Calculated properties

a 5-layer stack of MoS2 in AbA CaC BcB CbC BaB stacking (sites lettered from the bottom, anions in capitals) was studied in r2SCAN+rVV10 (remark: not checked against measurements), where its VB edge position at Γ relative to E_vac on the upper side equals -5.544 eV, its VBM weight on layer 1 from the bottom equals 14 %, its VBM weight on layer 2 from the bottom equals 40 %, its VBM weight on layer 3 from the bottom equals 30 %, its VBM weight on layer 4 from the bottom equals 13 % and its VBM weight on layer 5 from the bottom equals 3 %.

the MoSSe/MoSe2 van der Waals bilayer (AbA BcB, upper layer ordered Se-Mo-S from the interface) (sites lettered from the bottom, anions in capitals, strained to a common lattice) was studied in optB86b-vdW (remark: not checked against measurements), where its VBM relative to the vacuum level above equals -6.027 eV and its vacuum-aligned CBM (top-side vacuum reference) equals -4.843 eV.